{"compound": "(101) face of alpha-cristobalite SiO2 carrying 4.9 hydroxyls per square nanometre as single silanols", "system": "N atom (in C4H12NSi; bonded to 2 C and Si; accepting an H bond from O) of the adsorbed product of the step O-H* + SiMe2(NMe2)2 → O-SiMe2(NMe2)* + HNMe2, θ = 0.61 nm⁻²", "method": "PBEsol ΔSCF on r2SCAN+rVV10 geometries", "remark": "not checked against measurements; the product may have lower forms", "N 1s core-level binding energy minus that of N bonded to 2 C and one Si in SiMe2(NMe2)2(g) [eV]": 0.90}